Simulation summary

According to ωB97M-V//ωB97X-D3(BJ), the gas-phase reaction e + V(OH)4 → OH⁺ + V(OH)3 + 2e (remark: not checked against measurements) has a thermochemical threshold energy at 0 K of 16.74 eV.

According to ωB97M-V//ωB97X-D3(BJ), the gas-phase dissociative electron attachment e⁻ + RhCp(C2Me2) → Rh(C2Me2) + Cp⁻ (C2Me2: 2-butyne) (remark: not checked against measurements) has a thermochemical threshold energy at 0 K of 1.92 eV.